Simulation summary

Formula, Space group, System, Method, Result
Sn3MgC, No. 221, -, r2SCAN meta-GGA, E_f 0.9 eV atom⁻¹
VNbFe4, F-43m, -, r2SCAN meta-GGA, mean atomic volume 13 Å³/atom
CdGeTeO6, No. 149, -, r2SCAN-L, mean atomic volume 12 Å³/atom
Hg2ZnSSe2, No. 156, at 3 GPa, PBEsol+D3(BJ), calculated energy band gap 0.0 eV